First-principles data

Within LDA, Al6Sb5As [Pm] is found to have a reciprocal of the direction-averaged inverse hole effective mass of 0.177 mₑ.

ZrTaCSi [R3m] (under 3 GPa pressure) was studied in PBEsol, where its N(E) within ~0.2 eV of E_F equals 0.614 states/eV per atom and its mean magnitude of the group velocity on the Fermi surface equals 4.219 10⁵ m/s.

BaYAgCuO5 [P4mm] (+0.5% biaxial strain parallel to (001)) was studied in PBE, where its spin polarisation of the electronic states near the Fermi level equals -6.89 %, its maximum atom-resolved spin moment equals 0.168 Bohr magnetons, its strain energy E_s equals 0.443 meV/atom and its average in-plane stress (tensile positive) equals 1.296 GPa.

Pd3In3Sn2 [R3m] (at 2 GPa) was studied in PBE, where its lattice parameter a equals 4.516 angstrom, its lattice parameter c equals 29.79 angstrom, its D_calc equals 8.533 g/cm³, its avg. NN distance r_NN equals 2.795 angstrom, its shortest In–neighbor distance in the first coordination shell equals 2.735 angstrom and its maximum first-shell bond length around indium equals 3.662 angstrom.

Cd5HgZn2Se8 [P3m1] was studied in mBJ, where its calculated energy gap equals 1.28 eV.

HfZr2TiS8 [P-42m] was studied in PBE, where its calculated direct band gap equals 0.662 eV.

β-NaS [P63/mmc] (-0.5% uniaxial strain along [0001]) was studied in HSE06, where its calculated direct band gap equals 2.391 eV.

BaVSe3 [P63/mmc] (FM ordering) was studied in WC, where its calculated energy gap equals 0.00 eV.